Calculated properties

ferroelectric Pca2_1 HfO2(001) film sandwiched between W(110) electrodes under short-circuit conditions, 8 cation planes thick, bcc W strained to fit the film, abrupt single-domain model, polarization counted from cubic fluorite, with 1/2 O added and 1/2 H added for each outermost cation at its top interface, polarized away from the top interface by LDA on r²SCAN+rVV10 geometries (remark: not checked against measurements) => top-interface n-type SBH change from its stoichiometric value 0.15 eV
short-circuited TiN(111)/Pca2_1-ZrO2(001)/TiN(111) heterostructure with each electrode terminated by its Ti plane, 8 cation planes thick, rock-salt TiN strained to fit the film, abrupt single-domain model, polarization counted from cubic fluorite, with 1/2 O removed for each outermost cation at its top interface, polarized away from the top interface by RPBE on r²SCAN+rVV10 geometries (remark: not checked against measurements; a band edge is near the Fermi level in r2SCAN+rVV10, so carriers may spill into the film in the reference capacitor; electrons in the film probably pin an interface's barrier in the reference capacitor) => top-interface n-type SBH change from its stoichiometric value -0.01 eV
a shorted capacitor of polar (Pca21) Hf0.5Zr0.5O2 (001) between W(110) electrodes, 8 cation planes thick, ordered alloy, bcc W strained to fit the film, abrupt single-domain model, polarization counted from cubic fluorite, with 1/2 F added for each outermost cation at its top interface, polarized toward the top interface by TASK on r²SCAN+rVV10 geometries (remark: not checked against measurements) => top-interface n-type SBH change from its stoichiometric value 0.16 eV
a shorted capacitor of polar (Pca21) ZrO2 (001) between Mo(110) electrodes, 8 cation planes thick, bcc Mo strained to fit the film, abrupt single-domain model, polarization counted from cubic fluorite, with 1 O added for each outermost cation at its top interface, polarized away from the top interface by PBEsol on r²SCAN+rVV10 geometries (remark: not checked against measurements) => top-interface n-type SBH change from its stoichiometric value 0.20 eV
a shorted capacitor of polar (Pca21) Hf0.5Zr0.5O2 (111) between Rh(111) electrodes, 6 cation planes thick, ordered alloy, fcc Rh strained to fit the film, abrupt single-domain model, polarization counted from cubic fluorite, with 1 O added for each outermost cation at its top interface, polarized away from the top interface by LDA on r²SCAN+rVV10 geometries (remark: not checked against measurements) => top-interface n-type SBH change from its stoichiometric value 0.63 eV
ferroelectric Pca2_1 ZrO2(111) film sandwiched between Ru(0001) electrodes under short-circuit conditions, 6 cation planes thick, hcp Ru strained to fit the film, abrupt single-domain model, polarization counted from cubic fluorite, with 1/2 F added for each outermost cation at its top interface, polarized toward the top interface by RPBE on r²SCAN+rVV10 geometries (remark: not checked against measurements; rough, as the potential in the film isn't linear; the film became distorted at an interface) => top-interface n-type SBH change from its stoichiometric value 0.09 eV
shorted metal/AlN/metal structure ((0001)-oriented wurtzite film, Ru(0001) electrodes), 8 cation planes thick, hcp Ru strained to fit the film, abrupt single-domain model, with 1/3 H added for each outermost cation at its top interface, polarized toward the top interface by PBEsol on r²SCAN+rVV10 geometries (remark: not checked against measurements; sensitive to the k-mesh in the reference capacitor) => top-interface n-type SBH change from its stoichiometric value -0.08 eV
P4mm PbTiO3(001) ferroelectric capacitor with RuO2-terminated SrRuO3(001) top and bottom electrodes in short circuit, 17 cation planes thick, PbO-terminated, cubic perovskite SrRuO3 electrodes strained to the film, abrupt single-domain model, with La replacing all outermost cations at the top interface, P pointing away from the top interface by LDA on r²SCAN+rVV10 geometries (remark: not checked against measurements; sensitive to spin; carriers spilled into the film in r2SCAN+rVV10, so barriers and fields reflect a pinned band edge, not the interface; a band edge is near the Fermi level in r2SCAN+rVV10, so carriers may spill into the film in the reference capacitor) => top-interface n-type SBH change from its stoichiometric value -0.54 eV
wurtzite Al0.67Sc0.33N(0001) capacitor with short-circuited W(110) electrodes, 8 cation planes thick, ordered alloy with zigzag chains of the rarer cation, bcc W strained to fit the film, abrupt single-domain model, with 2/3 N added for each outermost cation at its top interface, polarized away from the top interface by PBEsol on r²SCAN+rVV10 geometries (remark: not checked against measurements; an electrode reconstructed) => top-interface n-type SBH change from its stoichiometric value 0.83 eV
a shorted capacitor of polar (Pca21) Hf0.5Zr0.5O2 (001) between Ti-ended TiN(111) electrodes, 8 cation planes thick, ordered alloy, rock-salt TiN strained to fit the film, single domain, polarization counted from cubic fluorite, with Al in place of all the outermost cations and 1/2 O removed for each outermost cation at its top interface, polarized away from the top interface by TASK on r²SCAN+rVV10 geometries (remark: not checked against measurements; the film became distorted at an interface; the reference film became distorted at an interface) => top-interface n-type SBH change from its stoichiometric value 0.58 eV
a shorted capacitor of polar (Pca21) Hf0.5Zr0.5O2 (001) between O-ended IrO2(100) electrodes, 8 cation planes thick, ordered alloy, rutile IrO2 strained to fit the film, abrupt single-domain model, polarization counted from cubic fluorite, with 1 O added for each outermost cation at its top interface, polarized toward the top interface by TASK on r²SCAN+rVV10 geometries (remark: not checked against measurements; carriers spilled into the film in r2SCAN+rVV10, so barriers and fields reflect a pinned band edge, not the interface; the reference film became distorted at an interface) => top-interface n-type SBH change from its stoichiometric value 3.59 eV
Pca2_1 Hf0.5Zr0.5O2(001) ferroelectric capacitor with Si-terminated CoSi2(001) electrodes under short-circuit boundary conditions, 8 cation planes thick, ordered alloy, fluorite-type CoSi2 strained to fit the film, abrupt single-domain model, polarization counted from cubic fluorite, with 1/2 F added for each outermost cation at its top interface, polarized toward the top interface by r²SCAN+rVV10 (remark: not checked against measurements; the electrode is strained by up to 5.1%) => top-interface n-type SBH change from its stoichiometric value 0.01 eV
polar o-phase (Pca21) Hf0.5Zr0.5O2 (111) layer between two grounded Pt (111) contacts, 6 cation planes thick, ordered alloy, fcc Pt strained to fit the film, abrupt single-domain model, polarization counted from cubic fluorite, with 1/2 O removed and 1/2 N added for each outermost cation at its top interface, polarized toward the top interface by TASK on r²SCAN+rVV10 geometries (remark: not checked against measurements; an electrode reconstructed; an electrode reconstructed in the reference capacitor) => top-interface n-type SBH change from its stoichiometric value -0.27 eV
wurtzite Al0.67Sc0.33N(0001) capacitor with short-circuited Pt(111) electrodes, 8 cation planes thick, ordered alloy with zigzag chains of the rarer cation, fcc Pt strained to fit the film, single domain, with In in place of all the outermost cations at its top interface, polarized away from the top interface by RPBE on r²SCAN+rVV10 geometries (remark: not checked against measurements; an interface reacted) => top-interface n-type SBH change from its stoichiometric value 0.57 eV
polar o-phase (Pca21) Hf0.5Zr0.5O2 (111) layer between two grounded Ir (111) contacts, 6 cation planes thick, ordered alloy, fcc Ir strained to fit the film, abrupt single-domain model, polarization counted from cubic fluorite, with 1/2 F added for each outermost cation at its top interface, polarized away from the top interface by TASK on r²SCAN+rVV10 geometries (remark: not checked against measurements) => top-interface n-type SBH change from its stoichiometric value 0.23 eV
ferroelectric Pca2_1 Hf0.5Zr0.5O2(001) film sandwiched between Mo(110) electrodes under short-circuit conditions, 8 cation planes thick, ordered alloy, bcc Mo strained to the film, abrupt single-domain model, polarization referenced to cubic fluorite, at the top interface all outermost cations replaced by Nb and 1/2 O added per outermost cation, P pointing away from the top interface by TASK on r²SCAN+rVV10 geometries (remark: not checked against measurements) => top-interface n-type SBH change from its stoichiometric value 0.59 eV
wurtzite Al0.67Sc0.33N(0001) capacitor with short-circuited Mo(110) electrodes, 8 cation planes thick, ordered alloy with zigzag chains of the rarer cation, bcc Mo strained to fit the film, abrupt single-domain model, with 1 N removed and 1 O added for each outermost cation at its top interface, polarized away from the top interface by LDA on r²SCAN+rVV10 geometries (remark: not checked against measurements) => top-interface n-type SBH change from its stoichiometric value -0.07 eV
a shorted capacitor of polar (Pca21) Hf0.5Zr0.5O2 (001) between Ta-ended TaN(111) electrodes, 8 cation planes thick, ordered alloy, rock-salt TaN strained to fit the film, abrupt single-domain model, polarization counted from cubic fluorite, with 1/2 N added for each outermost cation at its top interface, polarized toward the top interface by RPBE on r²SCAN+rVV10 geometries (remark: not checked against measurements; an electrode reconstructed; the film became distorted at an interface; an electrode reconstructed in the reference capacitor) => top-interface n-type SBH change from its stoichiometric value -0.84 eV
a shorted capacitor of polar (Pca21) HfO2 (001) between Ti-ended TiN(111) electrodes, 8 cation planes thick, rock-salt TiN strained to fit the film, abrupt single-domain model, polarization counted from cubic fluorite, with 1/2 O removed and 1/2 N added for each outermost cation at its top interface, polarized away from the top interface by PBEsol on r²SCAN+rVV10 geometries (remark: not checked against measurements) => top-interface n-type SBH change from its stoichiometric value 0.38 eV
ferroelectric Pca2_1 Hf0.5Zr0.5O2(111) film sandwiched between Ru(0001) electrodes under short-circuit conditions, 6 cation planes thick, ordered alloy, hcp Ru strained to fit the film, abrupt single-domain model, polarization counted from cubic fluorite, with Hf in place of all the outermost cations at its top interface, polarized toward the top interface by LDA on r²SCAN+rVV10 geometries (remark: not checked against measurements) => top-interface n-type SBH change from its stoichiometric value -0.10 eV
ferroelectric Pca2_1 HfO2(111) film sandwiched between Ru(0001) electrodes under short-circuit conditions, 6 cation planes thick, hcp Ru strained to fit the film, abrupt single-domain model, polarization counted from cubic fluorite, with 1/2 H added for each outermost cation at its top interface, polarized away from the top interface by PBEsol on r²SCAN+rVV10 geometries (remark: not checked against measurements) => top-interface n-type SBH change from its stoichiometric value 0.11 eV
(0001)-oriented wurtzite Al0.67Sc0.33N between short-circuited titanium-terminated TiN(111) electrodes, 8 cation planes thick, ordered alloy with zigzag chains of the rarer cation, rock-salt TiN strained to fit the film, abrupt single-domain model, with 1/3 N removed and 1/3 O added for each outermost cation at its top interface, polarized toward the top interface by PBEsol on r²SCAN+rVV10 geometries (remark: not checked against measurements; the electrode is strained by up to 5.6%) => top-interface n-type SBH change from its stoichiometric value -0.86 eV